Simulation summary

| Crystal | Case | Functional | Remark | Net s spin on the atom (in its PAW sphere) [electrons] | Net p spin on the atom (in its PAW sphere) [electrons] | Net d spin on the atom (in its PAW sphere) [electrons] |
|---|---|---|---|---|---|---|
| InGaZnO4 in a low-density amorphous state at 4.75 g/cm³ | Zn atom (neighbours O at 1.78, 1.79 and 2.34 Å; nearest metal In at 2.96 Å; 2.69 Å from the defect) at an O vacancy (charge +1; the missing O was bonded to 2 In and 1 Zn; nearest metals In at 2.0 Å, In at 2.5 Å, Zn at 2.7 Å, Ga at 3.3 Å and In at 3.6 Å) | LAK on r2SCAN geometries | a learned potential made the glass; this form is never the stable one in HSE06 | -0.009 | 0.007 | 0.028 |